Computed values

Crystal, Symmetry, System, Theory, Electronic DOS in a window of about ±0.4 eV centered on the Fermi energy [states/eV per atom]
tetragonal TiAl2, No. 141, "bismuth substituting for titanium, 1 in 8", LDA, 0.544
orthorhombic Ta5B2Si, No. 69, "indium substituting for silicon, 1 in 4", WC, 0.381
Ti2TaRu4Al, R3m, "neutral Ta vacancy, 32-atom cell", HSE06, 0.368
monoclinic HfZrTaTe6, No. 8, -, optB88-vdW, 0.477
Sr2Rh3PtGa4, P-4m2, "neutral Pt-on-Ga antisite (site 2 of 3), 30-atom cell", r²SCAN, 0.406
orthorhombic W3Ru3Pt2, No. 47, "neutral antisite platinum on the tungsten sublattice (next to 4 Pt, 4 Ru and 4 W), 32-atom cell", PBEsol, 0.654
cubic HfMoCr4, No. 216, "sodium substituting for hafnium, 1 in 4", r2SCAN+SOC, 0.738
orthorhombic ordered Sn0.3Si0.7, No. 44, "neutral silicon vacancy (site 1 of 7), 30-atom cell", rev-vdW-DF2, 0.205